Calculated properties

[r²SCAN+rVV10] BaTeCl (Cmce): magnetic moment = 0.00 μB/atom
[r2SCAN meta-GGA] ordered In0.25Al0.75As (Pmn2_1): magnetic moment = 0.00 μB/atom
[r2SCAN meta-GGA] CrTbSi (P-62m) (remark: 4f moments left out): magnetic moment = 0.00 μB/atom
[r2SCAN meta-GGA] ReNd2O5 (I4/m) (remark: 4f moments left out): magnetic moment = 0.00 μB/atom
[GGA-PBEsol] calcium metaborate (Pbcn): magnetic moment = 0.00 μB/atom
[r2SCAN meta-GGA] Rh4Mg9Ca2 (I4/mmm): magnetic moment = 0.00 μB/atom
[r2SCAN meta-GGA] Ce2SrO4 (P6_3/mmc): magnetic moment = 0.00 μB/atom
[r2SCAN meta-GGA] V7Ag8TlF48 (P2_1/m) (remark: the magnetic order is undecided): magnetic moment = 0.00 μB/atom
[r2SCAN meta-GGA] Na2HfTeO6 (P21/c): magnetic moment = 0.00 μB/atom
[r2SCAN meta-GGA] Ti7Pt8AlSi8 (F-43m): magnetic moment = 0.00 μB/atom
[r2SCAN meta-GGA] ZrNTe (P4/nmm): magnetic moment = 0.00 μB/atom
[r²SCAN+rVV10] CdCaSe2 (P3m1): magnetic moment = 0.00 μB/atom